Task: estimate the r2SCAN meta-GGA result for a (332)-oriented surface of MgCdS2 in I-42d.
Answer: E_surf 0.49 J/m2

Task: estimate the r2SCAN+rVV10 result for a (01-12)-oriented surface of Li2HgSn2F12 in R-3.
Answer: E_surf 0.45 J/m2

Q: What does r2SCAN meta-GGA give for the (22-1) surface of LiCoSi2O6 in C2/c (no spin)?
A: The E_surf is 1.47 J/m2.

Task: estimate the r2SCAN meta-GGA result for a (0001)-oriented surface of Ti3C2O2 in R-3m.
Answer: E_surf 0.04 J/m2

Task: estimate the r2SCAN+rVV10 result for the (310) surface of CoTe3 in Im-3.
Answer: E_surf 0.37 J/m2

Q: What does r2SCAN+rVV10 give for a (010)-oriented surface of Pb2AcIClF5 in C2?
A: The E_surf is 0.18 J/m2.

Q: What does r2SCAN meta-GGA give for a (010)-oriented surface of Ag4MgCd8In3Se15I in Pm?
A: The E_surf is 0.36 J/m2.

Q: What does r2SCAN meta-GGA give for a (001)-oriented surface of CuPb2Bi2 in P4bm?
A: The E_surf is 0.31 J/m2.

Task: estimate the r2SCAN meta-GGA result for the (001) surface of KHf4Nb2N9 in Cmcm.
Answer: E_surf 0.29 J/m2

Q: What does r2SCAN meta-GGA give for a (100)-oriented surface of Hf2Ta4Rh5Ir2Sb7 in P1?
A: The E_surf is 1.68 J/m2.

Q: What does r2SCAN meta-GGA give for a (0001)-oriented surface of Ba5V3O12F in P63/m (remark: may be polar)?
A: The E_surf is 1.12 J/m2.

Q: What does r2SCAN meta-GGA give for a (10-2)-oriented surface of CaAl3SiN5 in P21?
A: The E_surf is 1.75 J/m2.

Q: What does r2SCAN meta-GGA give for a (20-21)-oriented surface of LiNd3SiS7 in P63?
A: The E_surf is 0.72 J/m2.

Q: What does r2SCAN meta-GGA give for a (10-1)-oriented surface of SrTi3O7 in Cm (remark: may be polar)?
A: The E_surf is 1.08 J/m2.

Q: What does r2SCAN meta-GGA give for a (112)-oriented surface of dimanganese phosphide in Pnma?
A: The E_surf is 1.58 J/m2.

Q: What does r2SCAN+rVV10 give for the (001) surface of YCdScTe4 in Imma?
A: The E_surf is 0.55 J/m2.